{"compound": "low-density a-InGaZnO4 (ρ = 4.75 g/cm³)", "system": "O atom (bonded to 1 In, 1 Ga and 1 Zn; 3.38 Å from the defect) at interstitial H (charge +1; as a hydroxyl; nearest metals In at 2.6 Å, In at 2.6 Å, Zn at 3.7 Å, Zn at 3.7 Å and Zn at 3.8 Å)", "method": "HSE06 on r2SCAN geometries", "remark": "such values missed their lab check; a learned potential made the glass; the sign means little, as η is near 1", "C_Q (e²qQ/h) of ¹⁷O [MHz]": 4.66}